[DFT-r2SCAN] trigonal Sc12Hf6Ti6C17 (#164): bulk elastic modulus = 122 GPa
[r²SCANh] orthorhombic ordered Hf7.5Ti3.5W0.5Mo0.5O24 (#35) (remark: the magnetic order is undecided): largest local moment = 1.64 μ_B
[r²SCAN+rVV10] trigonal Cd19Te15Se4 (#143): enthalpy of formation = -0.53 eV atom⁻¹
[DFT-r2SCAN] orthorhombic ReRuOs2 (#63): bulk elastic modulus = 400 GPa
[DFT-r2SCAN] hexagonal Nb2Mo7C6O2N2 (#194): mean atomic volume = 10.7 Å^3/atom
[DFT-r2SCAN] monoclinic NaY5W12O32 (#10): mean atomic volume = 12.7 Å^3/atom
[DFT-r2SCAN] cristobalite-type boron arsenate (#82): ε∞ (r2SCAN) = 2.85
[DFT-PBEsol] orthorhombic TiTa3Si2 (#65), (1 1 2) slab: surface formation energy = 2.76 J/m^2